DFT results

- Si–Ge bond cleavage in SiH3-GeH3 (a cluster model of SiGe) by HF in aqueous solution, explicit solvation by 3 further H2O, 1 mol dm⁻³ etchant, by an associative mechanism: ωB97M-V/C-PCM//B3LYP-D4 (remark: this method missed its lab check; the change with temperature is unreliable; ωB97M-V's barriers for Ge and SiGe are far above those from measured etch rates) log10 of the pseudo-first-order Eyring rate constant per bond in s⁻¹ at 80 °C and 1 mol/L etchant -2.1
- an adlayer of Me-amd on Ru(10-11), 1.59 nm² cell, Me-amd: N,N'-dimethylacetamidinate: r2SCAN+rVV10//rev-vdW-DF2 (remark: not checked against measurements; at best metastable in rev-vdW-DF2; a forced packing, past saturation) mean energy of formation per adspecies at a surface density of 5.0 nm⁻², relative to CH4(g), NH3(g) and H2(g) 4.63 eV
- the gas-phase dissociation AlMe2(NHMe) → AlMe2 + NHMe: ωB97M-V//ωB97X-D3(BJ) (remark: not checked against measurements) bond dissociation energy at 0 K 4.42 eV
- gas-phase ion-pair formation e⁻ + WF5(OEt) → WF4(OEt)⁺ + F⁻ + e⁻: ωB97M-V//ωB97X-D3(BJ) (remark: not checked against measurements) minimum energy thermochemically required for the reaction at 0 K 9.38 eV
- an isolated pair of neutral Ga and Cs atoms, lowest electronic state found, relative to the separate atoms: scalar-relativistic LDA (remark: not checked against measurements) interaction potential at an internuclear distance of 2.2 Å 1.617 eV, interaction potential at an internuclear distance of 2.4 Å 0.325 eV, interaction potential at an internuclear distance of 2.6 Å -0.319 eV, interaction potential at an internuclear distance of 2.8 Å -0.599 eV
- post-reactive complex in the gas-phase abstraction reaction of ReCl5 with SiH3 to give ReCl4 and SiH3Cl, spin multiplicity 4: PW6B95-D3(BJ)//ωB97X-D3(BJ) (remark: not checked against measurements; strong spin-orbit coupling is left out) 298 K enthalpy referenced to the isolated reactants -231.9 kJ/mol
- bare (110) face of molybdenum, tetrakis(dimethylamido)hafnium adsorbed on a full inhibitor layer of acetylacetone (enol) (bound by Hacac → C5H7O2* + ½ H2; 3.3 per nm²), less one molecule per cell,, in-plane cell area 1.54 nm²: rev-vdW-DF2//r2SCAN+rVV10 (remark: not checked against measurements) adsorption energy of the intact molecule, negative when bound -0.66 eV
- p(2×2)-O/Ir(111) (0.25 ML, fcc hollow), N atom (bonded to 2 C and Si; one of 3 alike) of intact adsorbed SiH(NMe2)3, adsorbate coverage of 0.98 per nm²: RPBE ΔSCF on r2SCAN+rVV10 geometries (remark: not checked against measurements; at best metastable, as a reacted form is lower) ΔBE(N 1s) vs. N bonded to 2 C and Si in SiH(NMe2)3(g) (adsorbate-free surface work function added) 0.34 eV
- aqueous conversion of [Mn(HO2)2(H2O)4]⁺ (octahedral, quintet, ligand bound by 2 O, protonated at O ×2) to [Mn(HO2)(H2O2)(OH)(H2O)3]⁺ (octahedral, quintet, ligand bound by 1 O and 1 OH, protonated at O ×2 and coordinated O), balanced by liquid water; ligand, in any protonation state: peroxide: r2SCAN-D4/SMD//B3LYP-D4 with no outer waters (remark: not checked against measurements) standard Gibbs free energy change at 25 °C 21.3 kJ/mol
- clean RuAl(110), 1.00 nm² slab cell: r2SCAN+rVV10 (remark: r2SCAN+rVV10's magnetism here may be an artefact) surface work function 4.83 eV
- aluminum monophosphide (AlP) (F-43m), Shockley partial with its Burgers vector at 90° to the dislocation line, Burgers vector 1/6⟨112⟩, line along ⟨110⟩, glide plane (111), core structure: glide set, with the single-period reconstruction, dipole array with cores 19 Å apart: r2SCAN meta-GGA (remark: not checked against measurements; the cell has little or no gap, so it may not be converged) average dislocation core energy of the Al-core and P-core dislocations, core cutoff radius b 0.365 eV/Å, average line energy of the Al- and P-terminated dislocation cores, sum of core, elastic strain and fault terms 0.734 eV/Å
- Si(110) surface with each topmost Si atom bonded to one H atom, etch step (*Si)(*SiH)2SiH + HBr(g) → (*Si)(*SiH)2SiBr + H2(g) (HBr replacing H), A_cell = 1.25 nm²: r2SCAN+rVV10 (remark: its k-points omit Γ, so the gap may be too wide) HOMO level of the slab before the etch step (E_vac = 0) -5.31 eV, E_LUMO (slab, before reaction, vs. vacuum) -3.23 eV, slab HOMO energy vs. vacuum after reaction, with any gas-phase product removed -5.47 eV
- a-InGaZnO (In:Ga:Zn = 10:1:1), O atom (bonded to 3 In at 2.03 to 2.18 Å), pristine structure from quench run 2: HSE06 on r2SCAN geometries (remark: such values missed their lab check; a learned potential made the glass) C_Q(¹⁷O) 5.92 MHz
- gaseous Te(SiH3)Cl⁻, doublet, anion of: chloro(silyl)tellurium: ωB97X-D3(BJ) net Hirshfeld charge on the Te atom -0.29 e, total charge of the silyl moiety in the Hirshfeld scheme -0.20 e, net Hirshfeld charge on the Cl atom -0.52 e, Hirshfeld spin population on the Te atom 0.71, Hirshfeld spin population on the SiH₃ ligand 0.04, Hirshfeld spin population on the Cl atom 0.25
- a-InGaZnO (In:Ga:Zn = 1:1:2), Zn atom (bonded to 4 O at 1.96 to 2.11 Å), pristine structure from quench run 6: HSE06 on r2SCAN geometries (remark: such values missed their lab check; a learned potential made the glass) electric quadrupole interaction constant C_Q(⁶⁷Zn) 26.3 MHz
- one Cu atom filling a single Co vacancy 3.0 Å beneath the Co/Si-terminated (100) facet of CoSi: rev-vdW-DF2 (remark: this method missed its lab check on pure metals; the clean slab may be magnetic) incorporation energy of Cu in place of Co with respect to crystalline Cu and ferromagnetic crystalline Co 1.10 eV